DFT results

Task: estimate the revTPSS result for GeHfSn2O8 (P-4m2) (remark: doubtful: it includes the strain energy of another functional's geometry).
Answer: E_form -1.80 eV atom⁻¹

Q: What does PET-OMat-S (machine-learned potential) give for Hf3CN2 (P-3m1)?
A: The E_form is -1.59 eV atom⁻¹.